transition-state theory on HSE06-D3(BJ)//r2SCAN+rVV10 predicts that the reaction Ru(tmm)(CO)3 → Ru(tmm)(CO)2* + CO (Ru(tmm)(CO)3 = tricarbonyl(trimethylenemethane)ruthenium) at a full inhibitor layer of butyltrihydroxysilane (bound by Si(nBu)(OH)3 + H* → SiC4H11O2* + H2O; 2.8 per nm²), less one molecule per cell, on amorphous SiO2 film surface with an areal OH density of 4.1/nm² (1.45 nm² supercell, gas pressure 10 Pa) (remark: not checked against measurements; one patch of a glass that a learned potential made; the slab has a lower form; with estimated vibrations) has a log10 of the net rate per site in s⁻¹ at 150 °C, ignoring competing reactions of -15.8, a log10 of the net rate per site in s⁻¹ at 250 °C, ignoring competing reactions of -13.1 and a log10 of the net rate per site in s⁻¹ at 350 °C, ignoring competing reactions of -11.3.